Simulation summary

formula  symmetry  theory  calculated energy gap [eV]
PtAu3Al8  Pm-3m, no. 221  HSE06  0.00